First-principles data

Crystal, Space group, Functional, Remark, Result
Bi2Sb4O8S, P-1, GGA-PBEsol, -, hole mass (harmonic mean over directions) 0.983 m_e; shear modulus (Hill average) 20.56 GPa; Young's modulus (Hill average) 48.19 GPa; highest zone-centre vibration of the computed cell 668.1 cm⁻¹; Poisson's ratio (Hill average) 0.172; longitudinal speed of sound in a polycrystal 2.783 km/s
Cs2O6RuSr, Fm-3m, GGA-PBEsol, doubtful, hole mass (harmonic mean over directions) 3.572 m_e
AsRhTi, F-43m, GGA-PBEsol, -, hole mass (harmonic mean over directions) 0.590 m_e; shear modulus (Hill average) 59.96 GPa; Young's modulus (Hill average) 161.3 GPa; elastic constant C11 229.9 GPa; elastic constant C12 145.3 GPa
CsRbTe2, Pmc21, SCAN+rVV10, -, hole mass (harmonic mean over directions) 0.640 m_e; energy of mixing from CsTe and RbTe in the Pbam structure 8.816 meV/atom